Simulation summary

We ran ωB97X-D3(BJ) on an intermediate complex in the ligand exchange ScBr$_{3}$ + Zn(C$_{2}$H$_{5}$)$_{2}$ → Sc(C$_{2}$H$_{5}$)Br$_{2}$ + Zn(C$_{2}$H$_{5}$)Br in the gas phase (singlet, with both the old and the new bonds, off the path) and found that its distance between the Zn and Br atoms that become bonded in the reaction is 2.71 Å and its Zn-Br Mayer bond order (bond formed by the reaction) is 0.28.

When gaseous ZnBr is calculated with PBE0-D3(BJ), the d_Zn-Br (central atom-ligand bond) is 2.284 Å, the intrinsic atomic orbital charge on the central Zn is 0.72 e and the central-atom Zn charge from Bader charge analysis is 0.52 e.

We ran ωB97X-D3(BJ) on the gas-phase BBr$_{3}$ + Zn(C$_{2}$H$_{5}$)$_{2}$ ligand-exchange product complex before dissociation into BBr$_{2}$CH$_{2}$CH$_{3}$ and Zn(C$_{2}$H$_{5}$)Br (singlet) and found that its distance between the Zn and Br atoms that become bonded in the reaction is 2.57 Å and its Zn-Br Mayer bond order (bond formed by the reaction) is 0.46.

When gaseous ZnBrI⁻ (doublet, anion of: bromoiodozinc) is calculated with ωB97X-D3(BJ), the Zn–Br interatomic distance is 2.421 Å, the Zn–I interatomic distance is 2.615 Å and the Br–Zn–I angle is 118 °.